First-principles data

[r²SCAN] Zr4PdSi (space group P4/mcc), (101) surface: work function = 3.50 eV
[r²SCAN] TiPtAl (space group No. 194), (10-12) slab: work function = 4.35 eV
[r²SCAN] Ta2Cr2C3 (space group No. 12), (0 0 1) slab: work function = 4.04 eV
[r²SCAN] Zr2Al (space group I4/mcm), (201) surface: work function = 3.69 eV
[r²SCAN] HfCoAs (space group No. 62), (0 1 3) slab, spin-restricted: work function = 3.99 eV
[r2SCAN+rVV10] CaMgAg (space group No. 62), (2 0 1) slab: work function = 3.32 eV
[r²SCAN] ZrAuAl2 (space group No. 123), (1 1 1) slab: work function = 4.18 eV
[r²SCAN] MoAl2 (space group Fddd), (011) surface: work function = 4.70 eV
[r²SCAN] PmBi2 (space group No. 62), (1 1 2) slab: work function = 3.78 eV
[r²SCAN] φ-AgIn2 (space group I4/mcm), (101) surface: work function = 4.15 eV
[r²SCAN] Ga2VO4 (space group No. 74), (2 1 1) slab: work function = 4.58 eV
[r²SCAN] NiSi2 (space group Fm-3m), (331) surface, no spin: work function = 4.80 eV [experimental value: NiSi2 (Fm-3m): work function 5.03 eV]
[r2SCAN+rVV10] Hf4GaP (space group No. 124), (0 0 1) slab: work function = 4.40 eV
[r²SCAN] Ta6Fe7 (space group R-3m), (20-25) surface: work function = 4.29 eV
[r²SCAN] Tb5NiPb3 (space group P63/mcm), (21-30) surface, no spin: work function = 3.91 eV
[r²SCAN] Fe12Rh (space group No. 148), (3-1-21) slab: work function = 4.06 eV
[r²SCAN] Ti9C2O4 (space group No. 165), (10-11) slab: work function = 3.10 eV
[r²SCAN] YPtSi (space group No. 62), (2 0 1) slab: work function = 3.53 eV
[r²SCAN] LaIn2 (space group No. 74), (0 0 1) slab: work function = 2.82 eV
[r2SCAN+rVV10] Sc5W2C7 (space group No. 12), (1 1 2) slab: work function = 4.30 eV
[GGA-PBEsol] MgZr8 (space group Cmcm), (041) surface: work function = 3.64 eV
[DFT-LDA] AcTe (space group No. 225), (1 0 0) slab: work function = 2.85 eV
[r²SCAN] Zr5Ge3C (space group No. 193), (21-30) slab: work function = 4.36 eV
[r²SCAN] Y12Ag5In (space group No. 71), (0 1 0) slab: work function = 3.37 eV